DFT results

## calcium tin lead telluride (Ca2Sn3PbTe6) (C2, no. 5)
HSEsol results
remark: doubtful: it includes the strain energy of another functional's geometry
energy of mixing from CaPb2Te3 and CaSn2Te3 in the Immm structure: 1.025 meV/atom